Task: estimate the r2SCAN result for Rb(HF)(H2PO4) in Pna21, #33.
Answer: refractive index for light polarized along the a axis 1.473, refractive index for light polarized along the b axis 1.485 and refractive index for light polarized along the c axis 1.445

Q: What does HSE06 with spin–orbit coupling give for rock-salt cadmium(II) sulfide in Fm-3m, #225?
A: The ni at 900 K is 1.2e+17 cm^-3.

Q: What does r2SCAN+rVV10 give for yttrium sesquiselenide in Fddd, #70 (at 300 K)?
A: The cubic anharmonic force as a percentage of the harmonic force at classical thermal displacements is 18, the four-phonon percentage of the total scattering rate of heat-carrying phonons is 4 and the coherences' conductivity κC as a percentage of total lattice thermal conductivity is 7.

Q: What does r2SCAN give for sodium pentafluoroantimonate in P212121, #19?
A: The piezoelectric stress coefficient e33 maximized over crystal orientation is 0.08 C/m2, the piezoelectric coefficient d33 maximized over crystal orientation is 2.8 pC/N, the largest piezoelectric shear constant d is 6.9 pC/N, the magnitude of the hydrostatic piezoelectric coefficient dh is 0.0 pC/N, the highest longitudinal piezoelectric coefficient g is 51.5 mV m/N and the largest squared electromechanical coupling coefficient for thickness vibration is 0.3 %.